Simulation summary

r²SCAN gives cubic GaRuV6 (space group Pm-3) an unscreened Drude plasma energy of 3.29 eV, an energy of the lowest-lying plasmon of 17.98 eV, a localised surface plasmon Q factor (−ε1/ε2) for 633 nm light of 0.31, an αs (opaque sample) of 33 %, a visible light transmittance of a 10 nm film of 15 % and a mean interband ε″ (800–2500 nm) of 71. r²SCAN+rVV10 predicts that Pd3Te4 (space group R-3m) has an unscreened Drude plasma energy of 5.08 eV, a minimum unscreened plasma energy over polarizations of 3.95 eV, an energy of the lowest-lying plasmon of 17.28 eV, a localised surface plasmon Q factor (−ε1/ε2) for 633 nm light of 1.1, an αs (opaque sample) of 27 % and a visible light transmittance of a 10 nm film of 26 %. r²SCAN predicts that orthorhombic Fe3Pt (space group Cmcm) has an unscreened Drude plasma energy of 5.76 eV, a minimum unscreened plasma energy over polarizations of 5.69 eV, a localised surface plasmon Q factor (−ε1/ε2) for 633 nm light of 0.32, an αs (opaque sample) of 34 %, a visible light transmittance of a 10 nm film of 25 % and a width of the hyperbolic region of 0.00 eV. r²SCAN gives orthorhombic C2SiV4 (space group Cmcm) an unscreened Drude plasma energy of 2.62 eV, a minimum unscreened plasma energy over polarizations of 2.52 eV, an energy of the lowest-lying plasmon of 22.71 eV, a localised surface plasmon Q factor (−ε1/ε2) for 633 nm light of 0.04, an αs (opaque sample) of 42 % and a visible light transmittance of a 10 nm film of 24 %.